First-principles data

crystal & case & functional & remark & quadrupole coupling C_Q of ¹⁷O [MHz] \\
\hline
InGaZnO4 in a low-density amorphous state at 5.24 g/cm³ & O atom (bonded to 2 In and 2 Zn; 3.56 Å from the defect) at interstitial H (charge -1; as a hydroxyl; nearest metals Ga at 2.5 Å, In at 2.6 Å, In at 2.8 Å, In at 2.8 Å and In at 3.1 Å) & LAK on r²SCAN geometries & such values missed their lab check; a learned potential made the glass; metals trap two of the electrons, and in HSE06 such forms are almost never as stable as charge +1 & 1.73 \\